- VTe2, free-standing 2D crystal: LDA (remark: doubtful) work function 4.88 eV
- tetragonal Ni6GeSi (P4/mmm), ε_biax = -2% in the (001) plane: PBE (remark: doubtful) density of states within about 0.2 eV of the Fermi level 0.470 states/eV per atom